Simulation summary

crystal	symmetry	system	functional	remark	result
aluminum tantalum sulfide (AlTaS$_4$)	No. 65	-	PBE+rVV10L	-	DOS near E$_F$ (about ±0.2 eV) 0.157 states/eV per atom
tetragonal Sr2HfNbO6	P4/mmm	-	PBE	-	DOS near E$_F$ (about ±0.2 eV) 0.231 states/eV per atom
cadmium palladium nitride (Cd$_3$PdN)	No. 221	-	LDA	-	DOS near E$_F$ (about ±0.2 eV) 0.423 states/eV per atom
SnCa$_2$PI$_3$	No. 123	-	PBEsol	doubtful: the k-mesh, or the interpolation on it, may be too coarse	DOS near E$_F$ (about ±0.2 eV) 0.065 states/eV per atom
In$_4$NAs$_3$	No. 25	ε$_{biax}$ = -2% in the (010) plane	PBE	-	DOS near E$_F$ (about ±0.2 eV) 0.049 states/eV per atom
WNbS$_2$Te$_2$	No. 156	ε = +3% along [11$\bar{2}$0], all other strain components zero	rev-vdW-DF2	-	DOS near E$_F$ (about ±0.2 eV) 0.633 states/eV per atom
intermetallic ZrPd$_4$AuZn$_2$	No. 166	P = 5 GPa	LDA	-	DOS near E$_F$ (about ±0.2 eV) 0.550 states/eV per atom
Fe2Ni5	C2/m	-	PBEsol	-	DOS near E$_F$ (about ±0.2 eV) 1.072 states/eV per atom; degree of spin polarisation around E$_F$ -67.95 %; largest local spin magnetic moment μ$_{spin}$ 2.608 Bohr magnetons
Au2Cu2InSb	I4mm	-	LDA	-	DOS near E$_F$ (about ±0.2 eV) 0.313 states/eV per atom
AlGaNAs	No. 156	-	PBE+SOC	-	DOS near E$_F$ (about ±0.2 eV) 0.097 states/eV per atom
In$_4$PO$_4$I	No. 12	uniaxial strain ∥ [100]: +1%	r2SCAN	doubtful: the average over energy may be far from the value at the Fermi level itself, and can even change the other way	DOS near E$_F$ (about ±0.2 eV) 0.273 states/eV per atom
TaWS2Se2	P3m1	at 4 GPa	r2SCAN	-	DOS near E$_F$ (about ±0.2 eV) 0.414 states/eV per atom
Cs	Im-3m	-	r²SCAN+rVV10	-	DOS near E$_F$ (about ±0.2 eV) 1.177 states/eV per atom; average band velocity magnitude at E$_F$ 6.179 10⁵ m/s
lanthanum yttrium titanium oxide (LaYTi$_2$O$_6$)	No. 123	-	PBE	-	DOS near E$_F$ (about ±0.2 eV) 0.423 states/eV per atom
cesium bismuth oxide (CsBiO$_3$)	No. 221	-	PBE	doubtful	DOS near E$_F$ (about ±0.2 eV) 0.577 states/eV per atom
alpha-Sn	-	ε$_{biax}$ = +0.5% in the (001) plane	PBE+D3(BJ)	-	DOS near E$_F$ (about ±0.2 eV) 0.067 states/eV per atom; ΔE vs. the undeformed cell 0.320 meV atom⁻¹; ⟨σ$_∥$⟩ (tension positive) 0.270 GPa
strontium manganese iron oxide (Sr$_2$MnFeO$_6$)	No. 225	P = 2.5 GPa	PBEsol	doubtful	DOS near E$_F$ (about ±0.2 eV) 0.317 states/eV per atom; degree of spin polarisation around E$_F$ 44.16 %
iron bismuth selenide (FeBi$_2$Se$_4$)	-	sheet, both in-plane lattice constants changed by +6%	MS2	-	DOS near E$_F$ (about ±0.2 eV) 0.512 states/eV per atom; degree of spin polarisation around E$_F$ -70.75 %; largest local spin magnetic moment μ$_{spin}$ 3.299 Bohr magnetons
gallium antimonide (GaSb)	No. 119	-	LAK	-	DOS near E$_F$ (about ±0.2 eV) 0.345 states/eV per atom; average band velocity magnitude at E$_F$ 13.08 10⁵ m/s
tetragonal TiH$_2$	-	ε$_{biax}$ = +1% in the (110) plane	LDA	-	DOS near E$_F$ (about ±0.2 eV) 0.465 states/eV per atom; average band velocity magnitude at E$_F$ 2.087 10⁵ m/s; ΔE vs. the undeformed cell 0.346 meV atom⁻¹; ⟨σ$_∥$⟩ (tension positive) 0.292 GPa
ZrSiTe	No. 129	-	r²SCAN+rVV10	doubtful: it relaxed to a cell whose proportions differ from the given one's by over 8%	DOS near E$_F$ (about ±0.2 eV) 0.199 states/eV per atom
tetrataenite (FeNi)	-	-	r2SCAN	-	DOS near E$_F$ (about ±0.2 eV) 0.592 states/eV per atom; average band velocity magnitude at E$_F$ 5.320 10⁵ m/s; degree of spin polarisation around E$_F$ -56.53 %; polycrystalline shear modulus in the Voigt-Reuss-Hill approximation 78.97 GPa; VRH Young's modulus 208.5 GPa; elastic constant C$_{11}$ 348.9 GPa
CoPt2NiSi4	Pm	at 3 GPa	LDA	-	DOS near E$_F$ (about ±0.2 eV) 0.290 states/eV per atom
HfTiB4	P6/mmm	+1.2% uniaxial strain along [0001]	WC	-	DOS near E$_F$ (about ±0.2 eV) 0.121 states/eV per atom; ΔE vs. the undeformed cell 1.629 meV atom⁻¹; uniaxial tensile stress (negative in compression) 4.984 GPa